Computed values

We ran r²SCAN on the (0 0 1) face of Cu2CdGe3S8 [P-4, #81] and found that its surface energy is 0.63 J/m². When the (1 0 2) face of Ca3AlGe2 [Pnma, #62] is calculated with r²SCAN, the surface energy is 0.75 J/m². We ran r2SCAN+rVV10 on the (0 0 1) face of HfNb3Se2 [P21/m, #11] and found that its surface energy is 0.41 J/m². We ran r²SCAN on the (0001) face of Mg2Cu3Ga [R-3m, #166] and found that its surface energy is 1.37 J/m². When the (10-11) face of SrSi4O9 [P321, #150] is calculated with r²SCAN (remark: may be polar), the surface energy is 1.39 J/m². We ran r2SCAN+rVV10 on the (0001) face of calcium perrhenate [P-3m1, #164] and found that its surface energy is 0.22 J/m². When the (1 1 1) face of Ba5Nb2O9(O2) [Cmcm, #63] is calculated with r²SCAN (remark: perhaps lowered by a distortion), the surface energy is 0.81 J/m². We ran r²SCAN on the (310) surface of HfMo [Pm-3m] and found that its surface energy is 2.14 J/m².